DFT results

Au3CoNi2O6 (C2/m) by GAM (remark: not the ground state; doubtful: it includes the strain energy of another functional's geometry) -> energy of mixing from AuCoO2 and AuNiO2 in the R-3m structure -3.106 meV/atom
NiCo2Au3O6 (No. 12) by SevenNet-l3i5 (machine-learned potential) (remark: not the ground state; doubtful: the cell and its end members may not have kept one structure) -> energy of mixing from AuCoO2 and AuNiO2 in the R-3m structure -26.31 meV/atom